Simulation summary

At the PBE level, In2Cd3GeO8 (space group Cm) shows an electron band mass of 0.13 m_0. At the r2SCAN level, Zn5HgSe6 (space group Pm) (under biaxial strain of -1% in the (001) plane) shows an electron band mass of 0.10 m_0. At the PBE level, iridium monosilicide (space group Pm-3m) (in the unit cell of CoSi) shows an electronic DOS in a window of about ±0.2 eV centered on the Fermi energy of 0.940 states/eV per atom and a Fermi velocity averaged over the Fermi surface of 3.906 10⁵ m/s. At the PBEsol level, Al2In2ScYN6 (space group P3m1) shows an electron band mass of 0.51 m_0.